DFT results

With DFT (PBEsol), we obtain for ordered LiBa0.5Sr0.5Sb in P-4m2 a lowest optical phonon at the zone centre (negative if imaginary) of 15.21 cm⁻¹, a mean electronic relative permittivity of 7.231 and a long-wavelength refractive index (mean over directions) of 2.689.

With PET-OMAD-S (machine-learned potential), we obtain for V3PtN in Pm-3m a shear modulus (Hill average) of 87.96 GPa, a Young's modulus (Hill average) of 236.0 GPa, an elastic constant C11 of 428.1 GPa, an elastic constant C12 of 158.6 GPa, an elastic constant C44 of 65.69 GPa and a Poisson's ratio (Hill average) of 0.342.

Calculations on SrZn2InSi in I4mm with DFT (r2SCAN) yield a density of states within about 0.2 eV of the Fermi level of 0.218 states/eV per atom, a Drude plasma energy (mean over directions) of 4.591 eV, a Drude plasma energy (in the basal plane) of 5.255 eV, a Drude plasma energy (along c) of 2.828 eV, a resistivity times mean free path, ρλ (mean over directions) of 22.44 10⁻¹⁶ Ω m² and a resistivity times mean free path, ρλ (in the basal plane) of 17.41 10⁻¹⁶ Ω m².

With DFT (r2SCAN), we obtain for ordered In0.5Ga0.5As0.5Sb0.5 in Pmm2 a lattice constant a of 4.310 Å, a lattice constant b of 4.333 Å, a lattice constant c of 12.29 Å, a density of 5.518 g/cm³ and a mean distance to the nearest neighbour of 2.622 Å.

With DFT (r2SCAN), we obtain for MoWAl in I4mm a density of 10.96 g/cm³, a mean distance to the nearest neighbour of 2.684 Å, a lattice constant a of 3.241 Å, a lattice constant c of 8.847 Å and a mean distance from the Mo site to its 14 nearest neighbours of 2.899 Å.

Calculations on ordered GeS0.5Se0.25Te0.25 in C2/m with PET-OMat-S (machine-learned potential) yield a lowest optical phonon at the zone centre (negative if imaginary) of -119.0 cm⁻¹.

Calculations on Al2Sn2Se3S in Fmm2 with AM05 yield a density of states within about 0.4 eV of the Fermi level of 0.278 states/eV per atom and an energy of mixing from AlSnS2 and AlSnSe2 in the I4/mcm structure of -0.312 meV/atom.

With PET-OMAD-S (machine-learned potential), we obtain for ordered PtSi0.25Ge0.75 in Cm a bulk modulus of 144 GPa.

With r2SCAN+D4, we obtain for CsCaP in P4/nmm (+1% equibiaxial strain in (001)) (remark: without LO-TO splitting) a top optical phonon of 242 cm⁻¹.

With hybrid DFT (HSE06), we obtain for AlZr in P4/nmm a density of states within about 0.2 eV of the Fermi level of 0.663 states/eV per atom and a mean Fermi velocity of 4.956 10⁵ m/s.

With PET-OMAD-S (machine-learned potential), we obtain for Ti2PtPdGa2 in P-6m2 (remark: without LO-TO splitting) a top optical phonon of 287 cm⁻¹.

Calculations on ordered Mg0.2Cd0.4Zn0.4Se in Imm2 with DFT (r2SCAN) (remark: without LO-TO splitting) yield a top optical phonon of 321 cm⁻¹.